Computed values

crystal	symmetry	system	functional	computed smallest direct gap [eV]
Mg₂Sn₂Se₃Te	Cm	-3% isotropic strain within the (100) plane	CAM-B3LYP	3.060
RbNaLiP	R3m	-	HSE06	0.645